DFT results

Q: What does PBE0-D3(BJ)//ωB97X-D3(BJ) give for the gas-phase ion-pair formation e⁻ + InMe(NHtBu) → InMe⁻ + NHtBu⁺ (rearranged) + e⁻ (remark: not checked against measurements)?
A: The 0 K thermochemical threshold energy is 6.07 eV.

Q: What does rev-vdW-DF2 give for Ru in place of one Cu atom in the top plane of the Cu(100) surface?
A: The height of Ru relative to the top atomic plane of the clean surface is 0.05 Å, the off-center displacement of Ru is 0.05 Å, the r(Ru–nearest Cu) is 2.55 Å, the Bader effective charge of Ru is -0.19 e and the max. host atom displacement is 0.05 Å.